{"compound": "MoReS4", "space_group": "Pm", "system": "sheet, 1 layer", "method": "PBE+D3(BJ)", "density of states within about 0.2 eV of the Fermi level [states/eV per atom]": 0.510}
{"compound": "tetragonal SnSiTe", "space_group": "P4/nmm, no. 129", "system": "atomically thin sheet, 1-layer", "method": "LDA (VWN)", "density of states within about 0.2 eV of the Fermi level [states/eV per atom]": 0.458}
{"compound": "AlCu", "system": "(11-20) film, about 8 Å thick, with Sn for the outermost Al", "method": "DFT-LDA", "remark": "doubtful", "density of states within about 0.2 eV of the Fermi level [states/eV per atom]": 0.342}
{"compound": "tetragonal TiSb2", "space_group": "I4/mcm, no. 140", "method": "DFT (PBE)", "remark": "doubtful", "density of states within about 0.2 eV of the Fermi level [states/eV per atom]": 0.280}
{"compound": "rutile VO2", "space_group": "P42/mnm", "system": "(100) surface, 4.6 Å film", "method": "DFT (PBE)", "density of states within about 0.2 eV of the Fermi level [states/eV per atom]": 0.411, "spin polarisation near the Fermi level [%]": 99.55, "largest spin moment on one atom [μB]": 1.039}
{"compound": "orthorhombic ordered W0.5Mo0.5Te2", "space_group": "Pmn2_1, no. 31", "system": "atomically thin sheet, 2 monolayers", "method": "revPBE", "density of states within about 0.2 eV of the Fermi level [states/eV per atom]": 0.220}
{"compound": "TiGa3", "system": "(100) thin film, ca. 8 Å thick, outermost gallium exchanged for silicon", "method": "DFT (PBE)", "density of states within about 0.2 eV of the Fermi level [states/eV per atom]": 0.451}
{"compound": "(10-10)-oriented rhombohedral CoFe surface", "space_group": "R-3m, no. 166", "system": "5.7-Å-thick slab", "method": "DFT (PBEsol)", "remark": "doubtful", "density of states within about 0.2 eV of the Fermi level [states/eV per atom]": 1.098, "spin polarisation near the Fermi level [%]": -64.57}
{"compound": "monoclinic NbSnS2Se2", "space_group": "Cm, no. 8", "system": "atomically thin sheet, 2 monolayers", "method": "PBE+D3(BJ)", "density of states within about 0.2 eV of the Fermi level [states/eV per atom]": 0.427}
{"compound": "(001)-oriented cubic CdO surface", "space_group": "Fm-3m, no. 225", "system": "9.4-Å-thick slab", "method": "DFT-LDA", "density of states within about 0.2 eV of the Fermi level [states/eV per atom]": 0.175}
{"compound": "MoN", "system": "(11-20) film, about 9 Å thick", "method": "DFT (r2SCAN)", "density of states within about 0.2 eV of the Fermi level [states/eV per atom]": 0.558}
{"compound": "(100)-oriented tetragonal SrCu2Sb2 surface", "space_group": "P4/nmm, no. 129", "system": "6.8-Å-thick slab", "method": "DFT (PBEsol)", "density of states within about 0.2 eV of the Fermi level [states/eV per atom]": 0.383}
{"compound": "(100)-oriented orthorhombic AgCuPdSn surface", "space_group": "Pmn2_1, no. 31", "system": "9.0-Å-thick slab", "method": "DFT (PBEsol)", "density of states within about 0.2 eV of the Fermi level [states/eV per atom]": 0.384}
{"compound": "(10-10)-oriented hexagonal LaNiZn surface", "space_group": "P-62m, no. 189", "system": "6.2-Å-thick slab", "method": "DFT (PBE)", "density of states within about 0.2 eV of the Fermi level [states/eV per atom]": 0.942}
{"compound": "Mn2Fe2Co", "space_group": "Cm", "system": "(010) surface, 3.6 Å film", "method": "DFT (PBEsol)", "remark": "doubtful", "density of states within about 0.2 eV of the Fermi level [states/eV per atom]": 1.206, "spin polarisation near the Fermi level [%]": -24.27, "largest spin moment on one atom [μB]": 3.403}
{"compound": "(110)-oriented cubic MgLiSn surface", "space_group": "F-43m, no. 216", "system": "11.2-Å-thick slab", "method": "DFT (PBEsol)", "density of states within about 0.2 eV of the Fermi level [states/eV per atom]": 0.421}
{"compound": "(010)-oriented orthorhombic TaW2Mo3 surface", "space_group": "Cmm2, no. 35", "system": "4.5-Å-thick slab", "method": "vdW-DF-cx", "density of states within about 0.2 eV of the Fermi level [states/eV per atom]": 1.072}
{"compound": "monoclinic NiCuSe2S2", "space_group": "P2/m, no. 10", "method": "DFT (PBE)", "density of states within about 0.2 eV of the Fermi level [states/eV per atom]": 0.542}
{"compound": "(100)-oriented ε-AuSn2 surface", "system": "3.5-Å-thick slab", "method": "DFT (r2SCAN)", "density of states within about 0.2 eV of the Fermi level [states/eV per atom]": 0.420}
{"compound": "WCoCuAl", "space_group": "P4mm", "system": "(110) surface, 5.9 Å film", "method": "DFT-LDA", "density of states within about 0.2 eV of the Fermi level [states/eV per atom]": 1.070, "spin polarisation near the Fermi level [%]": -10.45, "largest spin moment on one atom [μB]": 0.492}
{"compound": "LiAg2Cd", "system": "(110) thin film, ca. 9 Å thick, outermost cadmium exchanged for lead", "method": "DFT (PBE)", "remark": "doubtful", "density of states within about 0.2 eV of the Fermi level [states/eV per atom]": 0.386}
{"compound": "(010)-oriented orthorhombic ordered WSi1.5Ge0.5 surface", "space_group": "Amm2, no. 38", "system": "6.9-Å-thick slab", "method": "DFT (PBE)", "remark": "doubtful", "density of states within about 0.2 eV of the Fermi level [states/eV per atom]": 0.633}
{"compound": "trigonal Pb3Si2C3", "space_group": "P3m1, no. 156", "system": "atomically thin sheet, 1-layer", "method": "WC", "density of states within about 0.2 eV of the Fermi level [states/eV per atom]": 0.215}
{"compound": "(010)-oriented orthorhombic TaW surface", "space_group": "Cmmm, no. 65", "system": "6.9-Å-thick slab", "method": "DFT (PBEsol)", "density of states within about 0.2 eV of the Fermi level [states/eV per atom]": 0.865}